Calculated properties

When CaNi2Pt3 (P6/mmm) is calculated with r2SCAN, the maximum atomic magnetic moment μ_max is 0.50 Bohr magnetons, the magnetisation μ0M is 0.00 T, the magnitude of the spin polarization at the Fermi level is 0.0 % and the energy change from FM to the most stable non-FM ordering is -13.2 meV per magnetic atom. When 2H-CuScO2 is calculated with HSE06, the net magnetization is 0.00 μB per atom. When Li3Pt2Au7 (P4/mmm) is calculated with r2SCAN, the shear modulus is 44 GPa. We ran r²SCAN+rVV10 on Sr2MgAs2 (Cmc21, No. 36) and found that its net magnetization is 0.00 μB per atom.